DFT-r2SCAN run on zincblende ZnSe, Au_{i} diffusion, 1+ charge state (remark: this method missed its lab check) finished: migration barrier (in all three dimensions) = 0.36 eV
r²SCAN+rVV10 run on rhombohedral TlAsO3 [R-3] finished: volume = 15.6 Å³/atom
r²SCAN+rVV10 run on MoS0.75Se1.25 [P6_3/mmc], randomly substituted solid solution finished: energy of formation = -0.84 eV/atom
r²SCAN with HSE06 band edges run on BaSi6N8 [Imm2], P on N's site, site 4c at 0.22 0 0.54 (remark: further charges may be stable) finished: unpaired electrons (charge +1) = 1, unpaired electrons (charge 0) = 0.00
DFT-HSE06 run on rhombohedral SrBiO3(11-20) surface [R3], top layer O, then 2 O, from the bulk band edges finished: ionization energy = 5.74 eV
DFT-r2SCAN run on SrHg2O2Cl2 [P21/c], self-trapped hole finished: trapping energy = 0.36 eV, level above valence band = 1.17 eV, distortion energy = 0.81 eV, hopping barrier = 0.15 eV
DFT-r2SCAN run on Al0.933B0.067N [P63mc], random alloy finished: mean nearest neighbour distances (Al–N) = 1.89 Å, mean nearest neighbour distances (B–N) = 1.67 Å
r²SCAN with HSE06 band edges run on kyanite-type Al2GeO5, Ga dopant on a Ge site, most favourable growth environment for this defect, position 2i, (x, y, z) = (0.21, 0.7, 0.07) (remark: further charges may be stable) finished: formation energy with Fermi level at valence band top (charge 0) = 1.51 eV, formation energy with Fermi level at valence band top (charge -1) = 3.34 eV
r²SCAN+rVV10 run on tetragonal ordered SrSe0.5S0.5(1 1 0) surface [P4/mmm], top layer Sr2SeS, then Sr2SeS finished: surface energy = 0.53 J/m2
DFT-r2SCAN run on Ruddlesden-Popper Sr2TiO4(1 0 1) surface [I4/mmm], top layer a half layer of O, then Sr, from the bulk band edges finished: ionization energy = 4.55 eV
r²SCAN+U run on α-FeSO4 [Cmcm] finished: energy of formation = -1.64 eV/atom; vs expt.: formation enthalpy -928.85 kJ/mol (298 K)
DFT-r2SCAN run on zincblende InP, defect pair of a Zn dopant on an In site and a Mg dopant on an In site finished: binding energy (positive if they attract) (Mg_In(-1) + Zn_In(-1) → Mg_In–Zn_In(-2)) = -0.30 eV
DFT-HSE06 run on CuSc0.767Al0.233O2 [R-3m], randomly substituted solid solution finished: calculated band gap with spin-orbit coupling = 3.53 eV, calculated least direct gap = 3.64 eV, calculated gap bowing = 0.79 eV
r²SCAN+rVV10 run on monoclinic Mg(NH3)2Cl2 [C2/m] finished: calculated least direct gap = 5.49 eV
DFT-r2SCAN run on tetragonal CaTiO3 [I4/mcm], (001) surface, ending in TiO2 over CaO, from the bulk band edges finished: ionization energy = 6.60 eV
DFT-r2SCAN run on monoclinic MnTa2Se4(2 0 -1) surface [C2/m], top layer Se, then Se and Ta finished: work function = 4.62 eV